Calculated properties

MnTe in F4̄3m, cubic, constrained to the MgTe lattice by WC -> magnetic moment 2.49 μB per atom
Y2S2Se in Immm by HSE06 hybrid DFT -> calculated VBM–CBM gap 2.75 eV
NbMoN in P4/nmm, tetragonal by r2SCAN meta-GGA -> N(E) within ~0.2 eV of E_F 0.292 states/eV per atom, direction-averaged Drude plasma frequency 5.568 eV, in-plane Drude plasma frequency 6.615 eV, direction-averaged resistivity scaling figure of merit (ρ_0λ) 12.40 10⁻¹⁶ Ω m², ρ_0λ within the basal plane 8.872 10⁻¹⁶ Ω m², ρ_0 × λ (∥ c) 60.44 10⁻¹⁶ Ω m²
kesterite Ag₂ZnSiS₄ by SevenNet-0 (machine-learned potential) -> Hill shear modulus 15.78 GPa, VRH-averaged elastic modulus E 43.18 GPa, elastic stiffness constant C11 73.70 GPa, elastic stiffness constant C12 48.42 GPa, elastic stiffness constant C13 46.53 GPa, elastic stiffness constant C33 63.55 GPa
KGaTe₂ in I4/mcm, tetragonal by HSE06 hybrid DFT -> calculated VBM–CBM gap 1.47 eV
Sr2BiTaO6 in Fm-3m by SCAN -> electron effective mass m* 0.59 mₑ
WRu₂Zn in Fm3̄m, cubic by HSE06 hybrid DFT -> calculated VBM–CBM gap 0.00 eV
K2NiF2Br2 in C2/m by HSE06 hybrid DFT -> E_f -2.12 eV per atom
Ba₂MgV₂O₈ in R3̄m, rhombohedral by DFT (PBEsol) -> cell volume per atom 14.3 Å3/atom
NaAuTe in F-43m by DFT-LDA -> calculated VBM–CBM gap 0.00 eV
LaYO₂Se in I4mm, tetragonal by HSE06+BSE (remark: doubtful) -> lowest direct exciton binding energy 0.446 eV, energy of the lowest optically active exciton 3.072 eV, real part of the complex refractive index at 589 nm with excitonic effects 2.582
Y₄AuZn in P4/mmm, tetragonal by DFT (PBEsol) -> N(E) within ~0.2 eV of E_F 1.521 states/eV per atom, Hill shear modulus 26.88 GPa, VRH-averaged elastic modulus E 69.48 GPa, elastic stiffness constant C11 85.15 GPa, elastic stiffness constant C12 44.18 GPa, elastic stiffness constant C13 42.92 GPa
TiNbRu₂ in Cmcm, orthorhombic by PET-OMat-S (machine-learned potential) -> Hill shear modulus 66.07 GPa, VRH-averaged elastic modulus E 179.8 GPa, ν (Hill average) 0.361, polycrystalline longitudinal sound velocity 5.722 km/s, v_t (polycrystal) 2.672 km/s, Debye temperature Θ_D from the average sound velocity 360.1 K
SrMg₂Cu₂ in I4/mmm, tetragonal by DFT (PBEsol) -> bulk modulus B 47 GPa
VGaFe₂ in P4/mmm, tetragonal by HSE06 hybrid DFT -> E_f 0.26 eV per atom
TaTiN₂ in P6̄2m, hexagonal by DFT (PBEsol) -> N(E) within ~0.4 eV of E_F 0.586 states/eV per atom, Hill shear modulus 203.1 GPa, VRH-averaged elastic modulus E 502.5 GPa, elastic stiffness constant C11 571.2 GPa, elastic stiffness constant C12 205.6 GPa, elastic stiffness constant C13 129.8 GPa
ordered Mg₀.₂₅Cd₀.₇₅Ge₂ in R3̄m, rhombohedral by PBEsol+D3(BJ) -> N(E) within ~0.4 eV of E_F 0.297 states/eV per atom
Cs₂Ag₂ZrS₄ in C222, orthorhombic by DFT (PBEsol) -> E_f -1.09 eV per atom
Mo₃S₄SeTe in Cm, monoclinic by r2SCANh -> calculated VBM–CBM gap 1.38 eV
Ga4PAs2Sb in P-4m2 by DFT (PBEsol) -> v_t (polycrystal) 2.814 km/s, Debye temperature Θ_D from the average sound velocity 325.3 K
HfAl₂Mn₃ in P4/mmm, tetragonal, +1.8% shear deformation between [100] and [001] by r2SCAN meta-GGA -> mean NN distance 2.660 Å, min. Hf–1NN distance 2.845 Å, longest center-to-vertex distance in the Hf coordination polyhedron 3.288 Å
Mn₂FePb in P4/mmm, tetragonal by DFT (PBEsol) -> bulk modulus B 103 GPa
Hf₄P in Pm3̄m, cubic by MACE-MPA-0 (machine-learned potential) -> bulk modulus B 141 GPa
K₂Sb₂SSe₃ in P1, triclinic by GAM -> Debye temperature Θ_D from the average sound velocity 144.5 K